First-principles data

A N_O-Ga_In pair in cubic In2O3 (charge +2, C1 symmetry, local vibrational mode: the 2nd highest of 2, mainly a stretch of Ga-N) was studied in RPBE at r2SCAN's lattice (remark: its lab check passed, but had no case like this; may lie within the host's longitudinal optical band), where its harmonic wavenumber ν̃ equals 626 cm-1. Within r2SCAN on HSE06 geometries, a Si_Zr-C_O pair in monoclinic O2Zr (#14) (charge -1, spin 1/2, on the O site with 4 Zr at a mean 2.21 Å, about C1 symmetry, nucleus: O with 3 Zr at 2.03 to 2.13 Å, 2.71 Å from the atom with the most spin) (remark: this charge is never the stable one; in a test radical the isotropic part was over 25% off the all-electron value) is found to have a ¹⁷O Fermi contact term of -8.24 MHz and an A_dip(¹⁷O) (A∥ = A_iso + 2A_dip) of -2.63 MHz. Within DD-r2SCAN, a V_O-Ba_Hf pair in monoclinic HfO2 (lowest-energy structure taken separately for each charge) (remark: not checked against measurements) is found to have a relaxation volume of the defect with charge 0 of 7.9 Å3, a formation energy sensitivity to equibiaxial tensile strain in the (001) plane for the defect with charge 0, ∂E_form/∂ε of -211 meV/% and a strain coefficient of the formation energy for uniaxial stress along [100], tension positive, charge state q = 0 of 1 meV/%. Within r²SCAN, a Zn atom (bonded to 4 O; 2.93 Å from the defect) at interstitial H (charge -1; as a hydroxyl; nearest metals In at 2.6 Å, In at 2.6 Å, In at 2.6 Å, Ga at 2.7 Å and Zn at 2.9 Å) in amorphous phase of In-Ga-Zn-O with 5:1:6 cation stoichiometry (remark: not checked against measurements; a learned potential made the glass; it may ionize in a larger cell; metals trap two of the electrons, and in HSE06 such forms are almost never as stable as charge +1; includes a lasting rearrangement of the glass; without the cell's charged background, about 0.2 eV higher per unit of positive charge; with the core hole its sign may differ) is found to have an initial-state Zn 1s core-level shift (CLS) from the mean Zn binding energy in the defect-free film of 0.31 eV and an initial-state contribution to the Zn 1s binding energy shift, referenced to the same atom with no defect present of 0.49 eV. an O vacancy holding one H in amorphous In-La oxide (In:La = 5:1) was studied in DD-PBE0 (remark: a learned potential made the glass; not checked against measurements; some of its traps are shallow in r2SCAN, and may ionise in a larger cell), where its SD of the (+1/-1) CTL over sites equals 0.37 eV and its site-to-site standard deviation of the +1/-1 thermodynamic transition level, allowing any energy-lowering hop in each charge state equals 0.25 eV. Within DD-PBE0 on HSE06 geometries, C on N's site next to C on N's site in wurtzite AlN (P63mc) (charge +1, spin 1/2, about Cs symmetry, nucleus: Al with 3 N at 1.87 to 1.90 Å and 1 C at 2.04 Å, 2.04 Å from the atom with the most spin, mean of 2 alike) (remark: this charge is never the stable one) is found to have a ²⁷Al C_Q of 7.13 MHz and a net unpaired spin inside the atomic Voronoi polyhedron of 0.050 electrons. The point defect N_O in ordered Hf0.5Zr0.5O2 (#7) (O site, CN = 1 Hf + 2 Zr, ⟨d⟩ = 2.11 Å, M = 0 μB (q = +3) and 1 μB (q = +2), metastable geometry for q = +2) was studied in r²SCAN (remark: it has rearranged away from the named sites), where its generalised configuration coordinate offset ΔQ between the +3 and +2 charge states equals 5.24 amu^½ Å and its largest single-atom relaxation between charge states +3 and +2 equals 0.68 Å. Within optB88-vdW//rev-vdW-DF2, the reaction Ir(MeCp)(cod)* → Ir(cyclo[CCH2CH2CHCHCH2CH2CH])(MeCp)* + H* on Ir(111) precovered with 3.7 N per nm² (1.61 nm² cell, cod: 1,5-cyclooctadiene) (remark: this method puts whole depositions too far uphill; an adsorbate's ring lies on the surface, and has nearly left its metal) is found to have a reaction energy with each species adsorbed separately of -1.69 eV. An ordered monolayer of the aminosilane C16H37NSi (O-H* + R-SiMe2(NMe2) → O-SiMe2R* + HNMe2, R = dodecyl) on hydroxylated wurtzite ZnO(0001), with 5.6 bridging OH per nm² (2.77 molecules per square nanometre, with 1 in the computational cell) was studied in BEEF-vdW on rev-vdW-DF2 geometries (remark: this kind of calculation missed its lab check; the polar slab has an unscreened field; such changes were mostly too negative), where its work function shift ΔΦ on coating (vacuum-level step, excluding band bending) equals 0.80 eV. The etch step CHF3(g) → CHF2 (on 1 P) + F (on 1 Ga) (CHF3 breaking its C-F bond) on GaP (110) surface, no adsorbates (1.25 nm² supercell) was studied in r2SCAN+rVV10, where its ΔZPE of activation from the adsorbed state equals -0.04 eV, its ZPVE correction to the saddle-point energy relative to isolated reactants equals -0.03 eV, its ΔZPE of adsorption before reaction equals 0.02 eV and its zero-point correction to ΔE_r, infinitely separated reactants to product equals -0.02 eV. Within r2SCAN+rVV10, a Hf atom (bonded to 4 O, and to Mo of the surface) of intact adsorbed Hf(OiPr)4 on clean (110) surface of molybdenum (coverage = 0.65/nm2) is found to have a shortest Hf–O bond length of 1.93 Å, a longest Hf-O bond distance of 2.15 Å, a d(Hf–Mo_surf) of 2.83 Å and a Δz above the uppermost heavy atom of the adsorbate-free surface of 2.5 Å. The point defect Cd_Sn in tetragonal rutile O2Sn (charge -1, spin 1/2, about C2h symmetry, nucleus: Cd with 6 O at 2.15 to 2.23 Å, part of the defect, 2.15 Å from the atom with the most spin) was studied in r2SCAN on HSE06 geometries, where its net unpaired spin inside the atomic Voronoi polyhedron equals 0.144 electrons. B on Ge's site near the interface of GeO2 on Ge(001) (3.6 Å into the Ge from interface 1) was studied in r²SCAN (remark: one site in one model; shallow levels aren't counted), where its stable defect charge state q from VBM to CBM of Ge equals -1 e. Within LAK on r2SCAN geometries, an O atom (bonded to 1 In, 1 Ga and 2 Zn; 3.78 Å from the defect) at interstitial H (charge -1; as H on metal; nearest metals Ga at 1.6 Å, Zn at 1.8 Å, In at 2.5 Å, Zn at 2.7 Å and Ga at 3.1 Å) in amorphous phase of In-Ga-Zn-O with 4:1:1 cation stoichiometry (remark: such values missed their lab check; a learned potential made the glass; usually not the lowest form at this charge; includes a lasting rearrangement of the glass) is found to have a ¹⁷O quadrupole coupling constant (C_Q) of -3.09 MHz. An O atom (bonded to 1 Si at 1.66 Å, 1 Ga at 1.89 Å and 1 Zn at 1.99 Å; bonded to the added Si; 4.6 Å into the amorphous InGaZnO4 from the interface) at Si on Ga's site with added H (charge +2; 2.6 Å into the amorphous InGaZnO4 from the interface) in a stack of amorphous HfO2 film on amorphous InGaZnO4 was studied in HSE06 ΔSCF (remark: atoms' shifts narrowly missed their lab check; one small model of the interface; includes a wider rearrangement of the stack), where its O 1s binding energy shift with respect to the same atom without the defect equals 1.84 eV. Rh on Al's site in alpha-Al2O3 (R-3c) (charge +2, spin 1, about C1 symmetry, nucleus: O with 3 Al at 1.90 to 2.08 Å and 1 Rh at 1.95 Å, 1.95 Å from the atom with the most spin) was studied in HSE06, where its ¹⁷O Fermi contact term equals -3.40 MHz, its A_dip(¹⁷O) (A∥ = A_iso + 2A_dip) equals -5.68 MHz, its e²qQ/h for ¹⁷O equals -5.03 MHz, its η equals 0.43, its net unpaired spin inside the atomic Voronoi polyhedron equals 0.049 electrons and its atomic s spin population ρ_s (PAW sphere) equals 0.001 electrons. The band of the bend of CH bonded to two C and Hf (mixed with the C-C stretch of CH bonded to two C and Hf; antisymmetric deformation of CH3 bonded to N; the highest in wavenumber of 6 such; 3 modes per cell) at the reacting site before the step O-H* + (O)2Hf(C5H5)(NMe2)* → (O)3Hf(C5H5)* + HNMe2 (earlier: HfCp(NMe2)3 binds at O-H and loses NMe2 as HNMe2, then the grafted group loses NMe2 as HNMe2 to another O-H) on amorphous SiO2 with 4.1 OH per nm² (1.5 nm² cell) was studied in PBEsol (remark: not checked against measurements; one small patch, and a learned potential made the glass; rough, from few k-points), where its sum of the two in-plane components of the infrared intensity per cell equals 17 km/mol. Within r²SCAN, interstitial H at the Te core of the 30° Shockley partial in ZnTe (F-43m) (Burgers vector 1/6⟨112⟩, line along ⟨110⟩, glide plane (111), lowest core structure found, one defect per 17.3 Å of line) (remark: this method missed its lab check in Si; includes the potential of a charged line, which depends on the cell) is found to have a binding energy to the dislocation (positive = attractive) at a Fermi level 0.44 eV above the VBM of 1.39 eV and a binding energy to the dislocation (positive = attractive) at a Fermi level 1.64 eV above the VBM of 0.13 eV. the reaction Rh(MeCp)(chd)* → Rh(cyclo[C(CH2)CHCHCHCH])(chd)* + H* on Rh(211) precovered with 1.7 (MeCp) per nm² (1.78 nm² cell, chd: 1,3-cyclohexadiene) was studied in harmonic transition-state theory on r2SCAN+rVV10//rev-vdW-DF2 (remark: the same calculation in rev-vdW-DF2 missed its lab check on clean surfaces' barriers; an adsorbed state may be short-lived; the layer has a lower arrangement that the search missed; the slab's lower magnetic state isn't used; may be too fast, as any rise to the separated fragments isn't counted), where its log10 k_f(200 °C) in s⁻¹ equals 7.5, its log10 k_f(300 °C) in s⁻¹ equals 8.4 and its log10 k_f(400 °C) in s⁻¹ equals 9.1. Within r2SCAN+rVV10, the reaction Ca-O + NH3 → Ca-NH2 + H-O of one molecule with one Ca-O bond in a-CaMgSi2O6 (one representative bond (d = 2.44 Å), attacked Ca with 5 O neighbours, leaving O with 1 Si, 1 Mg and 2 Ca neighbours at 90°, 95°, 123° to the bond) (remark: this method missed its lab check on reaction energies; a learned potential made the glass; other bonds change too; the search is unsure in glasses with a metal) is found to have a reaction free energy ΔG (T = 25 °C, p = 1 bar for each gas) of 2.03 eV, a reaction free energy ΔG (T = 400 °C, p = 1 bar for each gas) of 2.65 eV and a reaction free energy ΔG (T = 900 °C, p = 1 bar for each gas) of 3.42 eV. A N_O-N_O pair in rutile GeO2 (lowest-energy structure taken separately for each charge) was studied in r²SCAN (remark: the supercell may bias an open shell's anisotropy; not checked against measurements), where its formation energy sensitivity to equibiaxial tensile strain in the (001) plane for the defect with charge 0, ∂E_form/∂ε equals -68 meV/%, its strain derivative of the defect formation energy for uniaxial stress along [100] (tensile strain positive), charge state 0, minimum over defect orientations equals -21 meV/% and its strain derivative of the defect formation energy for uniaxial stress along [100] (tensile strain positive), charge state 0, maximum over defect orientations equals -15 meV/%. Within rev-vdW-DF2//r2SCAN+rVV10, adsorbed BF3 on clean InP(110) (adsorbed as the whole molecule, 0.68 per square nanometre) (remark: the same calculation in r2SCAN+rVV10 missed its lab check) is found to have an adsorption energy E_ads (negative = exothermic) of -0.69 eV. Within PBEsol on r2SCAN geometries, the point defect Nb_Hf in hexagonal B2Hf (#191) (remark: not checked against measurements; may not be converged with the cell's size) is found to have a heat of solution of niobium (references: bulk Nb and bulk Hf) of 0.83 eV. Within r²SCAN, tetragonal BaO3Ti (#99) (tetragonal perovskite, shear loading on (010) toward [101] with all other stresses fully relaxed) (remark: in r2SCAN the structure is unstable, or nearly so, even before it's strained) is found to have a separation of the titanium–oxygen neighbours most extended by the load when sheared to 0% strain of 1.993 Å and a separation of the titanium–oxygen neighbours most extended by the load when sheared to 1.4% strain of 2.225 Å.